Relaxed structures from a DFT study of CO adsorbed on Mo(110) precovered with 10.7 F per nm²

They can include metastable forms and reference structures, such as a clean host or a free molecule. Learned potentials proposed many of the starting structures, and made any amorphous part.

A slab (CF12Mo64O), relaxed in rev-vdW-DF2 with the first 32 atoms held:
78
Lattice="10.9074 0 0 -3.6358 10.2836 0 0 0 22.5" pbc="T T F"
Mo 0 0 6
Mo 2.727 0 6
Mo 5.454 0 6
Mo 8.181 0 6
Mo -0.909 2.571 6
Mo 1.818 2.571 6
Mo 4.545 2.571 6
Mo 7.272 2.571 6
Mo -1.818 5.142 6
Mo 0.909 5.142 6
Mo 3.636 5.142 6
Mo 6.363 5.142 6
Mo -2.727 7.713 6
Mo 0 7.713 6
Mo 2.727 7.713 6
Mo 5.454 7.713 6
Mo 0.909 1.285 8.226
Mo 3.636 1.285 8.226
Mo 6.363 1.285 8.226
Mo 9.089 1.285 8.226
Mo 0 3.856 8.226
Mo 2.727 3.856 8.226
Mo 5.454 3.856 8.226
Mo 8.181 3.856 8.226
Mo -0.909 6.427 8.226
Mo 1.818 6.427 8.226
Mo 4.545 6.427 8.226
Mo 7.272 6.427 8.226
Mo -1.818 8.998 8.226
Mo 0.909 8.998 8.226
Mo 3.636 8.998 8.226
Mo 6.363 8.998 8.226
Mo 4.54 2.559 10.446
Mo -1.8 5.133 10.426
Mo 3.627 5.145 10.419
Mo 2.739 7.747 10.444
Mo -3.611 10.265 10.43
Mo 1.835 10.269 10.418
Mo 8.197 0.001 10.47
Mo -0.891 2.547 10.477
Mo 1.822 2.576 10.512
Mo 7.292 2.561 10.482
Mo 0.885 5.118 10.464
Mo 6.369 5.131 10.476
Mo -2.708 7.69 10.492
Mo 0.007 7.712 10.493
Mo 5.453 7.708 10.498
Mo -0.901 10.271 10.487
Mo 1.934 6.347 12.549
Mo 3.86 1.21 12.62
Mo 6.377 1.298 12.598
Mo 8.239 3.834 12.608
Mo 5.41 3.942 12.569
Mo 4.551 6.419 12.635
Mo 6.377 8.983 12.617
Mo 9.311 1.129 12.667
Mo 0.879 1.224 12.697
Mo 2.81 3.797 12.682
Mo -0.003 3.947 12.672
Mo 7.485 6.269 12.659
Mo -0.93 6.372 12.737
Mo 3.565 8.974 12.688
Mo -1.749 9.066 12.705
Mo 0.929 9.055 12.719
F 6.651 2.996 14.007
F 7.692 0.515 14.059
F 9.314 2.799 14.11
F 1.185 2.899 14.063
F 5.852 5.605 14.101
F 7.574 8.032 14.077
F -0.518 8.058 14.122
F 4.91 8.129 14.082
F 3.668 2.569 14.232
F 1.618 0.155 14.315
F 2.218 8.879 14.336
F -0.323 5.229 14.354
C 2.585 5.869 14.423
O 2.885 5.659 15.529

A slab (CF12Mo64O), relaxed in rev-vdW-DF2 with the first 32 atoms held:
78
Lattice="10.9074 0 0 -3.6358 10.2836 0 0 0 22.5" pbc="T T F"
Mo 0 0 6
Mo 2.727 0 6
Mo 5.454 0 6
Mo 8.181 0 6
Mo -0.909 2.571 6
Mo 1.818 2.571 6
Mo 4.545 2.571 6
Mo 7.272 2.571 6
Mo -1.818 5.142 6
Mo 0.909 5.142 6
Mo 3.636 5.142 6
Mo 6.363 5.142 6
Mo -2.727 7.713 6
Mo 0 7.713 6
Mo 2.727 7.713 6
Mo 5.454 7.713 6
Mo 0.909 1.285 8.226
Mo 3.636 1.285 8.226
Mo 6.363 1.285 8.226
Mo 9.089 1.285 8.226
Mo 0 3.856 8.226
Mo 2.727 3.856 8.226
Mo 5.454 3.856 8.226
Mo 8.181 3.856 8.226
Mo -0.909 6.427 8.226
Mo 1.818 6.427 8.226
Mo 4.545 6.427 8.226
Mo 7.272 6.427 8.226
Mo -1.818 8.998 8.226
Mo 0.909 8.998 8.226
Mo 3.636 8.998 8.226
Mo 6.363 8.998 8.226
Mo 5.473 0.007 10.446
Mo -0.886 2.582 10.41
Mo -1.808 5.138 10.41
Mo 3.632 5.153 10.439
Mo -3.621 10.282 10.449
Mo 4.548 10.266 10.402
Mo 1.845 2.55 10.502
Mo 4.577 2.553 10.508
Mo 7.286 2.566 10.455
Mo 0.9 5.125 10.473
Mo 6.376 5.162 10.455
Mo -2.725 7.723 10.473
Mo 0.014 7.697 10.5
Mo 2.75 7.682 10.527
Mo 5.458 7.709 10.521
Mo -0.908 10.28 10.464
Mo 9.175 1.244 12.603
Mo 0.969 1.297 12.623
Mo 8.249 3.764 12.602
Mo -0.122 3.876 12.623
Mo 2.74 3.86 12.575
Mo 5.366 3.881 12.607
Mo 7.374 6.282 12.598
Mo -0.947 6.422 12.647
Mo 0.855 8.999 12.587
Mo 3.628 9.076 12.632
Mo 3.795 1.149 12.719
Mo 6.522 1.168 12.719
Mo 1.985 6.259 12.742
Mo -1.89 8.931 12.684
Mo 6.378 9.057 12.681
Mo 4.645 6.273 12.813
F 1.179 3.019 14.048
F 2.229 0.564 14.144
F 3.942 3.042 14.087
F 6.732 3.18 14.063
F 0.333 5.59 14.12
F -0.554 8.107 14.101
F 2.171 8.325 14.06
F 4.91 8.314 14.091
F 5.22 0.826 14.309
F 6.22 6.147 14.31
F 7.65 8.86 14.308
F 3.301 6.046 14.4
C 9.533 1.181 14.599
O 9.729 1.15 15.739

A slab (CF12Mo64O), relaxed in rev-vdW-DF2 with the first 32 atoms held:
78
Lattice="10.9074 0 0 -3.6358 10.2836 0 0 0 22.5" pbc="T T F"
Mo 0 0 6
Mo 2.727 0 6
Mo 5.454 0 6
Mo 8.181 0 6
Mo -0.909 2.571 6
Mo 1.818 2.571 6
Mo 4.545 2.571 6
Mo 7.272 2.571 6
Mo -1.818 5.142 6
Mo 0.909 5.142 6
Mo 3.636 5.142 6
Mo 6.363 5.142 6
Mo -2.727 7.713 6
Mo 0 7.713 6
Mo 2.727 7.713 6
Mo 5.454 7.713 6
Mo 0.909 1.285 8.226
Mo 3.636 1.285 8.226
Mo 6.363 1.285 8.226
Mo 9.089 1.285 8.226
Mo 0 3.856 8.226
Mo 2.727 3.856 8.226
Mo 5.454 3.856 8.226
Mo 8.181 3.856 8.226
Mo -0.909 6.427 8.226
Mo 1.818 6.427 8.226
Mo 4.545 6.427 8.226
Mo 7.272 6.427 8.226
Mo -1.818 8.998 8.226
Mo 0.909 8.998 8.226
Mo 3.636 8.998 8.226
Mo 6.363 8.998 8.226
Mo -1.804 5.138 10.421
Mo 3.63 5.147 10.439
Mo 6.369 5.147 10.445
Mo 0.016 7.735 10.447
Mo -3.613 10.273 10.426
Mo 1.839 10.274 10.412
Mo 2.749 0.014 10.468
Mo -0.896 2.561 10.473
Mo 1.826 2.564 10.495
Mo 4.554 2.569 10.482
Mo 7.286 2.56 10.482
Mo 0.911 5.139 10.469
Mo -2.709 7.722 10.511
Mo 2.745 7.695 10.496
Mo 5.471 7.696 10.515
Mo 4.571 10.277 10.464
Mo 6.407 1.2 12.615
Mo 0.96 1.256 12.628
Mo 5.401 3.825 12.58
Mo 8.178 3.835 12.636
Mo -0.036 3.871 12.637
Mo 1.877 6.347 12.592
Mo -1.868 8.957 12.647
Mo 0.918 9.005 12.637
Mo 3.583 8.969 12.631
Mo 3.85 1.114 12.669
Mo 9.328 1.137 12.667
Mo 2.708 3.883 12.665
Mo 7.315 6.209 12.651
Mo -0.899 6.287 12.72
Mo 6.405 9.036 12.692
Mo 4.661 6.284 12.756
F 6.668 2.96 14.034
F -0.501 8.136 14.048
F 7.708 0.489 14.114
F 2.293 0.593 14.141
F 9.362 2.812 14.097
F 3.97 2.926 14.069
F 1.23 3.017 14.087
F 4.916 8.202 14.056
F 2.157 8.253 14.147
F 3.075 5.637 14.213
F 6.059 5.998 14.332
F 7.693 8.613 14.265
C -1.835 5.608 14.402
O 8.789 5.359 15.513

A slab (CF12Mo64O), relaxed in rev-vdW-DF2 with the first 32 atoms held:
78
Lattice="10.9074 0 0 -3.6358 10.2836 0 0 0 22.5" pbc="T T F"
Mo 0 0 6
Mo 2.727 0 6
Mo 5.454 0 6
Mo 8.181 0 6
Mo -0.909 2.571 6
Mo 1.818 2.571 6
Mo 4.545 2.571 6
Mo 7.272 2.571 6
Mo -1.818 5.142 6
Mo 0.909 5.142 6
Mo 3.636 5.142 6
Mo 6.363 5.142 6
Mo -2.727 7.713 6
Mo 0 7.713 6
Mo 2.727 7.713 6
Mo 5.454 7.713 6
Mo 0.909 1.285 8.226
Mo 3.636 1.285 8.226
Mo 6.363 1.285 8.226
Mo 9.089 1.285 8.226
Mo 0 3.856 8.226
Mo 2.727 3.856 8.226
Mo 5.454 3.856 8.226
Mo 8.181 3.856 8.226
Mo -0.909 6.427 8.226
Mo 1.818 6.427 8.226
Mo 4.545 6.427 8.226
Mo 7.272 6.427 8.226
Mo -1.818 8.998 8.226
Mo 0.909 8.998 8.226
Mo 3.636 8.998 8.226
Mo 6.363 8.998 8.226
Mo -0.9 2.573 10.399
Mo 4.558 2.551 10.445
Mo -2.724 7.713 10.438
Mo 4.55 10.258 10.408
Mo 1.816 2.564 10.477
Mo 7.282 2.554 10.485
Mo 0.932 5.129 10.497
Mo 3.628 5.124 10.464
Mo 6.391 5.126 10.517
Mo 9.084 5.123 10.459
Mo 0.017 7.704 10.49
Mo 2.739 7.724 10.468
Mo 5.481 7.689 10.504
Mo -3.625 10.271 10.457
Mo -0.891 10.276 10.488
Mo 1.819 10.278 10.466
Mo 9.14 1.246 12.622
Mo 0.937 1.305 12.601
Mo 3.675 1.31 12.611
Mo -0.051 3.829 12.633
Mo 4.59 6.417 12.568
Mo -0.886 6.478 12.558
Mo 6.402 8.957 12.621
Mo 3.632 9.063 12.63
Mo 6.515 1.21 12.663
Mo 2.92 3.747 12.7
Mo 5.377 3.848 12.664
Mo 8.375 3.779 12.707
Mo 1.968 6.364 12.698
Mo 7.46 6.366 12.746
Mo -1.851 8.947 12.677
Mo 0.999 8.917 12.669
F 0.249 5.51 14.035
F 2.115 0.354 14.071
F 4.876 0.453 14.11
F 6.463 2.835 14.129
F 1.152 2.939 14.106
F 5.767 5.532 14.063
F -0.535 8.143 14.118
F 4.87 8.156 14.071
F 2.215 8.082 14.17
F 7.574 8.176 14.21
F 8.229 5.106 14.315
F 2.798 5.186 14.26
C 9.659 0.892 14.55
O 9.916 0.717 15.668

A slab (CF12Mo64O), relaxed in rev-vdW-DF2 with the first 32 atoms held:
78
Lattice="10.9074 0 0 -3.6358 10.2836 0 0 0 22.5" pbc="T T F"
Mo 0 0 6
Mo 2.727 0 6
Mo 5.454 0 6
Mo 8.181 0 6
Mo -0.909 2.571 6
Mo 1.818 2.571 6
Mo 4.545 2.571 6
Mo 7.272 2.571 6
Mo -1.818 5.142 6
Mo 0.909 5.142 6
Mo 3.636 5.142 6
Mo 6.363 5.142 6
Mo -2.727 7.713 6
Mo 0 7.713 6
Mo 2.727 7.713 6
Mo 5.454 7.713 6
Mo 0.909 1.285 8.226
Mo 3.636 1.285 8.226
Mo 6.363 1.285 8.226
Mo 9.089 1.285 8.226
Mo 0 3.856 8.226
Mo 2.727 3.856 8.226
Mo 5.454 3.856 8.226
Mo 8.181 3.856 8.226
Mo -0.909 6.427 8.226
Mo 1.818 6.427 8.226
Mo 4.545 6.427 8.226
Mo 7.272 6.427 8.226
Mo -1.818 8.998 8.226
Mo 0.909 8.998 8.226
Mo 3.636 8.998 8.226
Mo 6.363 8.998 8.226
Mo 0.003 0.002 10.414
Mo 2.73 0.003 10.441
Mo 5.455 0.016 10.432
Mo -1.813 5.142 10.414
Mo 0.923 5.142 10.447
Mo 3.647 5.133 10.413
Mo 8.196 0.02 10.459
Mo 1.84 2.543 10.514
Mo -0.889 2.561 10.48
Mo 7.279 2.566 10.519
Mo 6.388 5.161 10.451
Mo -2.71 7.703 10.506
Mo 0.006 7.73 10.459
Mo 2.747 7.71 10.465
Mo 5.467 7.697 10.494
Mo 4.569 2.561 10.55
Mo -0.037 3.828 12.609
Mo 5.389 3.887 12.619
Mo 8.182 3.92 12.645
Mo 1.994 6.293 12.614
Mo 0.864 8.943 12.596
Mo -1.897 8.997 12.595
Mo 3.5 8.974 12.572
Mo 6.357 9.044 12.623
Mo 3.742 1.071 12.738
Mo 9.251 1.137 12.68
Mo 0.969 1.21 12.683
Mo 2.728 3.958 12.696
Mo -0.816 6.324 12.71
Mo 7.426 6.263 12.71
Mo 4.652 6.362 12.651
Mo 6.397 1.111 12.762
F 1.282 2.996 14.042
F 6.751 3.115 14.021
F 4.848 8.221 14.005
F 9.436 3.059 14.099
F 2.094 8.069 14.092
F -0.612 8.23 14.059
F 7.601 8.204 14.095
F 4.03 3.482 14.224
F 2.292 0.724 14.268
F 7.909 0.802 14.259
F 5.997 5.943 14.26
F 5.076 1.02 14.373
C 0.114 5.631 14.37
O 0.488 5.396 15.455

A slab (F12Mo64), relaxed in rev-vdW-DF2 with the first 32 atoms held:
76
Lattice="10.9074 0 0 -3.6358 10.2836 0 0 0 22.5" pbc="T T F"
Mo 0 0 6
Mo 2.727 0 6
Mo 5.454 0 6
Mo 8.181 0 6
Mo -0.909 2.571 6
Mo 1.818 2.571 6
Mo 4.545 2.571 6
Mo 7.272 2.571 6
Mo -1.818 5.142 6
Mo 0.909 5.142 6
Mo 3.636 5.142 6
Mo 6.363 5.142 6
Mo -2.727 7.713 6
Mo 0 7.713 6
Mo 2.727 7.713 6
Mo 5.454 7.713 6
Mo 0.909 1.285 8.226
Mo 3.636 1.285 8.226
Mo 6.363 1.285 8.226
Mo 9.089 1.285 8.226
Mo 0 3.856 8.226
Mo 2.727 3.856 8.226
Mo 5.454 3.856 8.226
Mo 8.181 3.856 8.226
Mo -0.909 6.427 8.226
Mo 1.818 6.427 8.226
Mo 4.545 6.427 8.226
Mo 7.272 6.427 8.226
Mo -1.818 8.998 8.226
Mo 0.909 8.998 8.226
Mo 3.636 8.998 8.226
Mo 6.363 8.998 8.226
Mo -0.898 2.564 10.42
Mo 7.277 2.575 10.446
Mo -1.812 5.133 10.414
Mo 3.632 5.157 10.432
Mo -3.607 10.275 10.431
Mo 4.565 10.281 10.421
Mo 5.476 0.009 10.453
Mo 1.841 2.553 10.502
Mo 4.567 2.554 10.508
Mo 0.899 5.122 10.468
Mo 6.373 5.163 10.454
Mo -2.727 7.723 10.478
Mo 0.01 7.699 10.496
Mo 2.754 7.685 10.524
Mo 5.461 7.715 10.53
Mo -0.907 10.28 10.464
Mo 9.169 1.24 12.526
Mo 0.926 1.279 12.622
Mo 8.252 3.732 12.61
Mo -0.145 3.878 12.636
Mo 2.741 3.874 12.582
Mo 5.363 3.884 12.601
Mo 7.375 6.285 12.581
Mo -0.938 6.421 12.643
Mo 0.846 8.98 12.58
Mo 3.634 9.084 12.639
Mo 3.793 1.147 12.704
Mo 6.547 1.187 12.706
Mo 1.985 6.255 12.734
Mo -1.882 8.94 12.696
Mo 6.378 9.119 12.717
Mo 4.628 6.259 12.81
F 1.194 3 14.023
F 2.211 0.533 14.126
F 3.932 3.024 14.083
F 6.712 3.2 14.074
F 0.333 5.572 14.118
F -0.563 8.099 14.117
F 2.178 8.349 14.056
F 4.93 8.323 14.089
F 5.218 0.796 14.281
F 6.215 6.159 14.292
F 7.656 8.823 14.319
F 3.293 6.069 14.409
